First-principles data

DFT (PBE) run on HfSTe (space group P3m1), neutral S vacancy, 27-atom cell, from the pure elements (remark: doubtful: it includes the strain energy of another functional's geometry) finished: formation energy = 4.2 eV
DFT (PBEsol) run on ordered Sn0.125Ge0.75Si0.125 (space group #156), neutral Ge-on-Si antisite defect (GeSi), 32-atom cell, from the pure elements (remark: doubtful) finished: formation energy = -0.2 eV
PET-OMAD-S (machine-learned potential) run on ordered Sn0.1Si0.4Ge0.5 (space group #119), neutral Sn-on-Si antisite defect (SnSi) (site 1 of 2), 30-atom cell, from the pure elements finished: formation energy = 0.2 eV
PET-OMat-S (machine-learned potential) run on Cu3PS4 (space group Pmn21), neutral S-on-Cu antisite (site 2 of 2), 32-atom cell, from the pure elements finished: formation energy = 2.1 eV
WC run on ordered W0.5Mo0.5C (space group #25), neutral missing W atom (VW), 32-atom cell, from the pure elements (remark: doubtful: it includes the strain energy of another functional's geometry) finished: formation energy = 6.6 eV
r2SCAN meta-GGA run on half-Heusler TiPtGe (space group #216), neutral Ti interstitial (Ti_i), 48-atom cell, from the pure elements finished: formation energy = 1.3 eV
r²SCAN+rVV10 run on Bi3Te2Se (space group #156), neutral missing Se atom (VSe) (site 2 of 2), 36-atom cell, from the pure elements (remark: doubtful: it includes the strain energy of another functional's geometry) finished: formation energy = 2.0 eV
DFT (PBE) run on TaNbC (space group #156), neutral missing Nb atom (VNb), 27-atom cell, from the pure elements finished: formation energy = 4.8 eV
DFT (PBEsol) run on Pb4SnTe5 (space group #12), neutral Sn-on-Te antisite defect (SnTe) (next to 5 Pb and 1 Sn), 30-atom cell, from the pure elements (remark: doubtful) finished: formation energy = 1.5 eV
PET-MAD-S 1.6 (machine-learned potential) run on Hf2Zr4CN5 (space group #156), neutral missing Zr atom (VZr) (site 4 of 4), 36-atom cell, from the pure elements finished: formation energy = 2.7 eV
SevenNet-l3i5 (machine-learned potential) run on PtPdAu2 (space group P2/m), neutral Pt-on-Au antisite (next to 6 Au, 4 Pd and 2 Pt), 32-atom cell, from the pure elements finished: formation energy = 0.3 eV
DFT (PBEsol) run on In6AlP2As5 (space group #1), neutral missing As atom (VAs) (site 4 of 5), 28-atom cell, from the pure elements finished: formation energy = 2.3 eV